Computed values

According to DD-r²SCAN, Al substituting for Hf paired with interstitial H in baddeleyite-type HfO2 (total spin moment of 1 μB in the -1 charge state and 0 μB in the -2 charge state, with a metastable structure in the -1 charge state) (remark: one charge is never the lowest (negative U); it has rearranged away from the named sites; such values missed their lab check) has a vertical luminescence energy for conduction-band electron capture, initial defect charge -1 of 1.30 eV and a Franck-Condon photoionization energy for electron release from charge -2 of 5.06 eV.
According to r²SCAN on HSE06 geometries, the Zn vacancy in Ga1 In1 O4 Zn1 in P2/m (Ga and Zn ordered in rows, charge -1, spin 1/2, about Cs symmetry, nucleus: In with 6 O at 2.13 to 2.23 Å, 2.21 Å from the atom with the most spin, mean of 2 alike) (remark: this charge is never the stable one) has a ¹¹⁵In nuclear quadrupole coupling constant of 183 MHz and a Voronoi spin population of the atom of -0.006 electrons.
According to ωB97M-V/SMD//B3LYP-D4, the aqueous cleavage of the Si-O bond of SiF2-O in the ring SiF2O(SiH2O)2 (a cluster model of strained SiO2) by acid hydrolysis with H3O⁺ (plus 3 explicit H2O, etchant conc. 1 M, proceeding associatively) (remark: this method missed its lab check; probably too high, as the hydronium must stay beside the bond) has a ΔG‡ component at 25 °C from the electronic energy in vacuum of -6.8 kJ mol⁻¹, an implicit solvation term in ΔG‡ (25 °C) of 36.3 kJ mol⁻¹, a zero-point correction to the Gibbs free energy barrier at 25 °C of -4.0 kJ mol⁻¹, a ΔH_therm contribution to ΔG‡(25 °C) of -0.8 kJ mol⁻¹ and an entropy correction (-TΔS) to the Gibbs activation energy at 25 °C of 53.8 kJ mol⁻¹.
At the LAK on r²SCAN geometries level, an In atom (bonded to 5 O; 2.66 Å from the defect) at interstitial H (charge +1; as a hydroxyl; nearest metals Ga at 2.4 Å, Ga at 2.5 Å, Ga at 2.6 Å, Ga at 2.6 Å and In at 2.7 Å) in non-crystalline In–Ga–Zn oxide with [In]:[Ga]:[Zn] = 1:4:1 (remark: such values missed their lab check, which had only other elements; a learned potential made the glass) shows an indium-115 quadrupolar coupling C_Q of -226 MHz.
According to LAK, Ge1 Ni2 P1 in Pbcm (structure relaxed with r2SCAN, axes chosen so that a > b > c) has a ⟨v_F⟩ of 6.43 ×10⁵ m/s.
According to HSE06, interstitial C in ceria (CeO2) (remark: a lower state may be missing; this method missed its lab check on levels) has a full width at half maximum of the emission band at 300 K for hole capture at charge +3 of 0.65 eV.
According to r²SCAN+rVV10, one Cr atom on free-standing pristine monolayer 1H-WS2 (remark: not checked against measurements; assumes that the spin changes freely) has a through-sheet diffusion barrier from where the atom lands of 3.64 eV.
At the r²SCAN on r²SCAN+rVV10 geometries level, a surface Si atom (bonded to H and 2 Si, and to Cl of the adsorbate; level with the adsorbate-free surface's top heavy atom; one of 2 alike) beside reacted Cl2 (split into 2 × Cl (on Si)) on Si(100)-(2×1), with one H on each dimer atom (coverage 0.85 per nm²) (remark: other products may be lower) shows a Q_Bader of Si (ground state) of 1.25 e, a QTAIM charge of Si in the presence of the core hole, including the hole's charge of 0.17 e and a range of initial-state Si 2p3/2 core-level shifts among like atoms (max − min) of 0.14 eV.
According to HSE06 ΔSCF on r²SCAN geometries, Si at a substitutional site paired with a C self-interstitial in C in Fd-3m (charge -2, atom: C with 3 C at 1.33 to 1.39 Å, part of the defect) (remark: such values missed their lab check) has a ΔE_B(C 1s) relative to the perfect crystal of -7.60 eV.
According to r²SCAN+rVV10, hydroxylated rutile SnO2(110), with 4.7 terminal OH and 4.7 bridging OH per nm², after adsorbing 0.8 HF per nm² (simulation cell with a 1.29 nm² cross-section parallel to the surface) (remark: from a provisional projection; sensitive to the slab's thickness) has a mean ICOHP per F-Sn bond, added F with 1 Sn neighbors of -5.03 eV and an avg. F-Sn bond order from ICOBI, added F on 1 Sn of 0.46.
At the PBE0-D3(BJ) on r²SCAN+rVV10 geometries level, one CO2 molecule in porous organosilicate glass (SiCOH) with two methyl groups to three Si (modelled as Si27C18O45H54) (remark: not checked against measurements; the glass is a bond-switching model) shows a dissolution energy at the most favourable site (referenced to the free gas, negative for binding, 5-cell median) of -0.35 eV.
At the HSE06 on r²SCAN geometries level, an O atom (bonded to 3 In and 1 Ga at 1.92 to 2.44 Å) in non-crystalline In–Ga–Zn oxide with [In]:[Ga]:[Zn] = 4:1:1 (defect-free quenched configuration #2) (remark: such values missed their lab check; a learned potential made the glass) shows an electric quadrupole coupling constant C_Q of the O-17 nucleus of -2.01 MHz.
According to r²SCAN+rVV10, the layered Ruddlesden-Popper perovskite Sr2TiO4 (coherently strained (001) film, biaxial ε_∥ = 0%, I4/mmm symmetry) (remark: not checked against measurements) has a calculated E_gap of 2.43 eV.
According to r²SCAN+rVV10, an adatom of Fe on free-standing monolayer phosphorene (remark: the same atoms are lower as another defect; not checked against measurements) has a neutral defect formation energy referenced to bcc Fe of 2.00 eV.
According to PBE0-D3(BJ), gaseous LuMe3 has a coordination bond length Lu-C, central atom to ligand of 2.293 Å, a q_IAO of the central Lu of 1.41 e and a q_Bader(Lu), central atom of 1.95 e.
According to PBE0-D3(BJ), gaseous GeH3(OEt) has a permanent electric dipole moment of 1.07 D, an E(HOMO) of -7.69 eV, a calculated ΔE_HOMO-LUMO of 7.48 eV, an E_ZPE of 245.4 kJ mol⁻¹, a S°(298 K) of 335 J/(mol K) and a strongest infrared absorption peak, harmonic wavenumber of 2128 cm-1.
According to optB86b-vdW on r²SCAN geometries, W on Nb's site in NbN in P-6m2 (rich limits set by the pure elements or spontaneous vacancies, ignoring other compounds) (remark: not checked against measurements) has a W impurity formation energy in the Nb-rich limit, referenced to bulk W of 1.40 eV and a W impurity formation energy in the N-rich limit, referenced to bulk W of -1.27 eV.
According to r²SCAN+rVV10, a WSe2-on-WSe2-on-MoSe2 trilayer whose bottom, middle and top layers occupy AbA, CaC and AcA sites (sites labeled bottom to top, uppercase for anions and lowercase for cations, strained to the same lattice parameter) (remark: not checked against measurements) has a lattice constant a of 3.303 Å, a MoSe2 layer biaxial strain of 0.02 %, a WSe2 layer biaxial strain of -0.01 %, an interlayer binding energy per unit area per interface of 21.94 meV Å⁻², a potential step (top vacuum minus bottom vacuum) of 83.9 mV and an out-of-plane 2D polarization (positive upward) of 0.743 pC/m.
According to r²SCAN, Co_i diffusion in Al1 C1 Ti2 in P63/mmc has a Bader charge on Co in the most stable configuration of -2.72 e, a magnetic moment of Co in the lowest-energy state of 1.24 μ_B, a defect-induced volume change upon relaxation, lowest-energy state of 7.5 Å^3, a shortest Co-Al distance in the lowest-energy state of 2.24 Å and a shortest Co-Ti distance in the lowest-energy state of 2.60 Å.
At the optB88-vdW//r²SCAN+rVV10 level, the reaction [C2H3O2]* + Ru(EtCp)(NC4H4) → EtCp* + [C2H3O2]Ru(NC4H4)* (Ru(EtCp)(NC4H4) = (ethylcyclopentadienyl)(pyrrolyl)ruthenium) at a full inhibitor layer of acetic acid (bound by AcOH → C2H3O2* + ½ H2; 7.6 per nm²) on clean Ru(0001) surface (cell footprint 1.57 nm²) (remark: not checked against measurements; from a constrained structure, not a true saddle) shows a transition-state energy referenced to the reactants at infinite separation of 7.30 eV and an activation barrier relative to the adsorbed state of 8.00 eV.
At the ωB97M-V//ωB97X-D3(BJ) level, the dissociative (e,2e) ionization of gas-phase BF(OH2) to H2O⁺ and neutral BF (remark: not checked against measurements; the neutral has a lower form) shows a thermochemical onset at 0 K of 12.52 eV.
At the HSE06 on r²SCAN geometries level, an O atom (bonded to 4 Zn; 3.56 Å from the defect) at interstitial H (charge +1; as a hydroxyl; nearest metals Zn at 2.4 Å, Zn at 2.4 Å, Zn at 2.6 Å, Zn at 2.8 Å and Zn at 2.8 Å) in amorphous oxide of Ga and Zn in the atomic ratio 1:5 (remark: such values missed their lab check; a learned potential made the glass; includes a lasting rearrangement of the glass) shows an electric quadrupole coupling constant C_Q of the O-17 nucleus of -4.06 MHz.
At the HSE06 level, N substituting for O paired with interstitial H in α-quartz SiO2 in P3221 (global-minimum configuration found for each charge state) (remark: not checked against measurements) shows a ΔV_rel (q = +1, E_F = E_V) of 2.6 Å^3 and a ΔV_rel (q = +1, E_F = E_C) of 19.4 Å^3.
At the ωB97M-V//ωB97X-D3(BJ) level, the electron-induced dipolar dissociation of gaseous GeH2F into H⁻ and GeHF⁺ (remark: not checked against measurements) shows a thermochemical onset at 0 K of 10.74 eV.